First-principles data

Formula & Symmetry & Functional & Result & measured \\
\hline
chalcopyrite AgAlSe2 & - & Boltzmann equation in r2SCAN & coherence fraction κ_C/(κ_P + κ_C) at 300 K from r2SCAN BTE calculations 14.90 %; max/min LTC anisotropy at 300 K (DFT-r2SCAN + BTE) 1.28; κ_lat along the lowest-conductivity axis (T = 300 K, BTE, r²SCAN) 0.72 W/m·K; average phonon linewidth-to-frequency ratio at 300 K from the Boltzmann transport equation with r2SCAN 4.43 %; mean phonon thermal conductivity at 300 K calculated with the r2SCAN functional 0.90 W/m·K & - \\
monoclinic Sc2SnTe4 & No. 12 & Boltzmann equation in r2SCAN+rVV10 & coherence fraction κ_C/(κ_P + κ_C) at 300 K from r2SCAN BTE calculations 8.06 %; mean fractional phonon linewidth ⟨Γ/ω⟩ at T = 300 K from vdW-corrected r²SCAN 2.9 % & - \\
monoclinic CuBeGaSe3 & No. 8 & Boltzmann equation in r2SCAN & coherence fraction κ_C/(κ_P + κ_C) at 300 K from r2SCAN BTE calculations 0.66 %; max/min LTC anisotropy at 300 K (DFT-r2SCAN + BTE) 1.33; κ_lat along the lowest-conductivity axis (T = 300 K, BTE, r²SCAN) 9.16 W/m·K; average phonon linewidth-to-frequency ratio at 300 K from the Boltzmann transport equation with r2SCAN 1.25 %; isotropic average of the lattice thermal conductivity tensor at 300 K (Boltzmann transport, r2SCAN meta-GGA) 10.59 W/m·K & - \\
monoclinic ordered CuAlTe0.5Se1.5 & No. 5 & Boltzmann equation in r2SCAN & coherence fraction κ_C/(κ_P + κ_C) at 300 K from r2SCAN BTE calculations 1.62 %; max/min LTC anisotropy at 300 K (DFT-r2SCAN + BTE) 1.12; κ_lat along the lowest-conductivity axis (T = 300 K, BTE, r²SCAN) 5.44 W/m·K; average phonon linewidth-to-frequency ratio at 300 K from the Boltzmann transport equation with r2SCAN 1.80 %; isotropic average of the lattice thermal conductivity tensor at 300 K (Boltzmann transport, r2SCAN meta-GGA) 5.75 W/m·K & - \\
tetragonal AgMg2AlTe4 & No. 121 & Boltzmann equation in r2SCAN & coherence fraction κ_C/(κ_P + κ_C) at 300 K from r2SCAN BTE calculations 2.48 %; max/min LTC anisotropy at 300 K (DFT-r2SCAN + BTE) 1.02; κ_lat along the lowest-conductivity axis (T = 300 K, BTE, r²SCAN) 2.85 W/m·K; average phonon linewidth-to-frequency ratio at 300 K from the Boltzmann transport equation with r2SCAN 1.52 %; mean phonon thermal conductivity at 300 K calculated with the r2SCAN functional 2.87 W/m·K & - \\
cubic Li3VSe4 & No. 215 & Boltzmann equation in r2SCAN+rVV10 & coherence fraction κ_C/(κ_P + κ_C) at 300 K from r2SCAN BTE calculations 17.27 %; max/min LTC anisotropy at 300 K (DFT-r2SCAN + BTE) 1.00; κ_lat along the lowest-conductivity axis (T = 300 K, BTE, r²SCAN) 1.00 W/m·K; average phonon linewidth-to-frequency ratio at 300 K from the Boltzmann transport equation with r2SCAN 6.05 %; r²SCAN+rVV10 κ_l,avg at T = 300 K 1 W/m·K & - \\
HgCdSeS & R3m & Boltzmann equation in r2SCAN & coherence fraction κ_C/(κ_P + κ_C) at 300 K from r2SCAN BTE calculations 5.42 %; max/min LTC anisotropy at 300 K (DFT-r2SCAN + BTE) 1.39; κ_lat along the lowest-conductivity axis (T = 300 K, BTE, r²SCAN) 0.97 W/m·K; average phonon linewidth-to-frequency ratio at 300 K from the Boltzmann transport equation with r2SCAN 4.89 %; mean phonon thermal conductivity at 300 K calculated with the r2SCAN functional 1.22 W/m·K & - \\
monoclinic MgBe2Te3 & No. 9 & Boltzmann equation in r2SCAN & coherence fraction κ_C/(κ_P + κ_C) at 300 K from r2SCAN BTE calculations 0.77 %; max/min LTC anisotropy at 300 K (DFT-r2SCAN + BTE) 1.08; κ_lat along the lowest-conductivity axis (T = 300 K, BTE, r²SCAN) 14.65 W/m·K; average phonon linewidth-to-frequency ratio at 300 K from the Boltzmann transport equation with r2SCAN 0.57 %; mean phonon thermal conductivity at 300 K calculated with the r2SCAN functional 15.3 W/m·K & - \\
Ti3O3N2 & Cmcm & Boltzmann equation in r2SCAN & coherence fraction κ_C/(κ_P + κ_C) at 300 K from r2SCAN BTE calculations 6.65 %; max/min LTC anisotropy at 300 K (DFT-r2SCAN + BTE) 1.22; κ_lat along the lowest-conductivity axis (T = 300 K, BTE, r²SCAN) 8.81 W/m·K; average phonon linewidth-to-frequency ratio at 300 K from the Boltzmann transport equation with r2SCAN 2.83 %; isotropic average of the lattice thermal conductivity tensor at 300 K (Boltzmann transport, r2SCAN meta-GGA) 10.03 W/m·K; direction-averaged κ_L (r2SCAN, 300 K, 20 nm grains) 3.94 W/m·K & - \\
rhombohedral Dy3CrO6 & No. 148 & Boltzmann equation in r2SCAN & coherence fraction κ_C/(κ_P + κ_C) at 300 K from r2SCAN BTE calculations 2.43 %; average phonon linewidth-to-frequency ratio at 300 K from the Boltzmann transport equation with r2SCAN 1.26 % & - \\
monoclinic SrGa2As2 & No. 10 & Boltzmann equation in r2SCAN & coherence fraction κ_C/(κ_P + κ_C) at 300 K from r2SCAN BTE calculations 5.22 %; max/min LTC anisotropy at 300 K (DFT-r2SCAN + BTE) 1.60; κ_lat along the lowest-conductivity axis (T = 300 K, BTE, r²SCAN) 3.61 W/m·K; mean relative phonon linewidth at 300 K (r2SCAN) 1.1 %; isotropic average of the lattice thermal conductivity tensor at 300 K (Boltzmann transport, r2SCAN meta-GGA) 4.70 W/m·K & - \\
tetragonal ordered MgSe0.5S0.5 & No. 115 & Boltzmann equation in r2SCAN & coherence fraction κ_C/(κ_P + κ_C) at 300 K from r2SCAN BTE calculations 0.32 %; max/min LTC anisotropy at 300 K (DFT-r2SCAN + BTE) 1.29; κ_lat along the lowest-conductivity axis (T = 300 K, BTE, r²SCAN) 17.12 W/m·K; average phonon linewidth-to-frequency ratio at 300 K from the Boltzmann transport equation with r2SCAN 0.71 %; isotropic average of the lattice thermal conductivity tensor at 300 K (Boltzmann transport, r2SCAN meta-GGA) 20.41 W/m·K; direction-averaged κ_L (r2SCAN, 300 K, 20 nm grains) 5.02 W/m·K & - \\
orthorhombic Ga4Se3 & No. 58 & Boltzmann equation in r2SCAN+rVV10 & coherence fraction κ_C/(κ_P + κ_C) at 300 K from r2SCAN BTE calculations 13.00 %; average phonon linewidth-to-frequency ratio at 300 K from the Boltzmann transport equation with r2SCAN 3.00 %; isotropic average of the lattice thermal conductivity tensor at 300 K (Boltzmann transport, r2SCAN meta-GGA) 1.32 W/m·K & - \\
MgCd2S3 & Cmc21 & Boltzmann equation in r2SCAN & coherence fraction κ_C/(κ_P + κ_C) at 300 K from r2SCAN BTE calculations 1.26 %; max/min LTC anisotropy at 300 K (DFT-r2SCAN + BTE) 1.24; κ_lat along the lowest-conductivity axis (T = 300 K, r²SCAN) 5.99 W/m·K; average phonon linewidth-to-frequency ratio at 300 K from the Boltzmann transport equation with r2SCAN 1.40 %; isotropic average of the lattice thermal conductivity tensor at 300 K (Boltzmann transport, r2SCAN meta-GGA) 6.69 W/m·K & - \\
orthorhombic CaB4O7 & No. 31 & Boltzmann equation in r2SCAN & coherence fraction κ_C/(κ_P + κ_C) at 300 K from r2SCAN BTE calculations 5.68 %; max/min LTC anisotropy at 300 K (DFT-r2SCAN + BTE) 1.76; κ_lat along the lowest-conductivity axis (T = 300 K, BTE, r²SCAN) 5.94 W/m·K; average phonon linewidth-to-frequency ratio at 300 K from the Boltzmann transport equation with r2SCAN 1.04 %; mean phonon thermal conductivity at 300 K calculated with the r2SCAN functional 8.88 W/m·K & - \\
tetragonal Ca3Al2O6 & No. 139 & Boltzmann equation in r2SCAN & coherence fraction κ_C/(κ_P + κ_C) at 300 K from r2SCAN BTE calculations 11.05 %; κ_ph anisotropy (most conductive over least conductive direction) at T = 300 K in r2SCAN 1.8; κ_lat along the lowest-conductivity axis (T = 300 K, r²SCAN) 4.67 W/m·K; mean relative phonon linewidth at 300 K (r2SCAN) 2.7 %; isotropic average of the lattice thermal conductivity tensor at 300 K (Boltzmann transport, r2SCAN meta-GGA) 7.18 W/m·K & - \\
rhombohedral BiScS3 & No. 161 & Boltzmann equation in r2SCAN+rVV10 & coherence fraction κ_C/(κ_P + κ_C) at 300 K from r2SCAN BTE calculations 13.93 %; max/min LTC anisotropy at 300 K (DFT-r2SCAN + BTE) 1.24; κ_lat along the lowest-conductivity axis (T = 300 K, BTE, r²SCAN) 2.40 W/m·K; average phonon linewidth-to-frequency ratio at 300 K from the Boltzmann transport equation with r2SCAN 3.43 %; isotropic average of the lattice thermal conductivity tensor at 300 K (Boltzmann transport, r2SCAN meta-GGA) 2.59 W/m·K & - \\
Cu2WSe4 & I-42m & Boltzmann equation in r2SCAN+rVV10 & coherence fraction κ_C/(κ_P + κ_C) at 300 K from r2SCAN BTE calculations 1.40 %; max/min LTC anisotropy at 300 K (DFT-r2SCAN + BTE) 4.75; κ_lat along the lowest-conductivity axis (T = 300 K, BTE, r²SCAN) 1.32 W/m·K; average phonon linewidth-to-frequency ratio at 300 K from the Boltzmann transport equation with r2SCAN 1.07 %; r²SCAN+rVV10 κ_l,avg at T = 300 K 4.6 W/m·K & - \\
SrY2Si3O10 & P-1 & Boltzmann equation in r2SCAN & coherence fraction κ_C/(κ_P + κ_C) at 300 K from r2SCAN BTE calculations 14.03 %; max/min LTC anisotropy at 300 K (DFT-r2SCAN + BTE) 1.28; κ_lat along the lowest-conductivity axis (T = 300 K, r²SCAN) 2.73 W/m·K; average phonon linewidth-to-frequency ratio at 300 K from the Boltzmann transport equation with r2SCAN 1.86 %; isotropic average of the lattice thermal conductivity tensor at 300 K (Boltzmann transport, r2SCAN meta-GGA) 3.05 W/m·K & - \\
BaTa2O6 & Pbam & Boltzmann equation in r2SCAN & coherence fraction κ_C/(κ_P + κ_C) at 300 K from r2SCAN BTE calculations 10.08 %; max/min LTC anisotropy at 300 K (DFT-r2SCAN + BTE) 4.11; κ_lat along the lowest-conductivity axis (T = 300 K, r²SCAN) 2.22 W/m·K; average phonon linewidth-to-frequency ratio at 300 K from the Boltzmann transport equation with r2SCAN 2.72 %; isotropic average of the lattice thermal conductivity tensor at 300 K (Boltzmann transport, r2SCAN meta-GGA) 4.71 W/m·K & - \\
monoclinic Al2Si2O7 & No. 15 & Boltzmann equation in r2SCAN+rVV10 & coherence fraction κ_C/(κ_P + κ_C) at 300 K from r2SCAN BTE calculations 2.65 %; max/min LTC anisotropy at 300 K (DFT-r2SCAN + BTE) 1.21; κ_lat along the lowest-conductivity axis (T = 300 K, BTE, r²SCAN) 19.00 W/m·K; average phonon linewidth-to-frequency ratio at 300 K from the Boltzmann transport equation with r2SCAN 0.75 %; r²SCAN+rVV10 κ_l,avg at T = 300 K 20.7 W/m·K & - \\
CuGa2AsSe2 & I-4m2 & Boltzmann equation in r2SCAN & coherence fraction κ_C/(κ_P + κ_C) at 300 K from r2SCAN BTE calculations 1.12 %; κ_ph anisotropy (most conductive over least conductive direction) at T = 300 K in r2SCAN 1.49; κ_lat along the lowest-conductivity axis (T = 300 K, r²SCAN) 7.19 W/m·K; mean relative phonon linewidth at 300 K (r2SCAN) 1.5 %; isotropic average of the lattice thermal conductivity tensor at 300 K (Boltzmann transport, r2SCAN meta-GGA) 9.54 W/m·K & - \\
tetragonal BeCdGe2P4 & No. 82 & Boltzmann equation in r2SCAN & coherence fraction κ_C/(κ_P + κ_C) at 300 K from r2SCAN BTE calculations 0.28 %; max/min LTC anisotropy at 300 K (DFT-r2SCAN + BTE) 1.21; κ_lat along the lowest-conductivity axis (T = 300 K, BTE, r²SCAN) 17.60 W/m·K; average phonon linewidth-to-frequency ratio at 300 K from the Boltzmann transport equation with r2SCAN 0.47 %; isotropic average of the lattice thermal conductivity tensor at 300 K (Boltzmann transport, r2SCAN meta-GGA) 20.09 W/m·K & - \\
wurtzite AlN & P63mc & Boltzmann equation in r2SCAN & coherence fraction κ_C/(κ_P + κ_C) at 300 K from r2SCAN BTE calculations 0.00 %; max/min LTC anisotropy at 300 K (DFT-r2SCAN + BTE) 1.12; κ_lat along the lowest-conductivity axis (T = 300 K, BTE, r²SCAN) 311.57 W/m·K; average phonon linewidth-to-frequency ratio at 300 K from the Boltzmann transport equation with r2SCAN 0.20 %; mean phonon thermal conductivity at 300 K calculated with the r2SCAN functional 336.94 W/m·K & thermal conductivity 180 W/(m K) (substrate ceramic) \\